DFT results

Task: estimate the rev-vdW-DF2 result for Si3H8 adsorbed on Si-terminated MnP-type RhSi(011) (axes b < a < c) precovered with 4.4 PF3 per nm² (surface cell area 1.58 nm²) (remark: it may split as it lands).
Answer: adsorbate net charge from Bader charge analysis 0.04 e, ΔΦ_ads 0.03 eV and largest harmonic frequency of the adsorbed species 2162 1/cm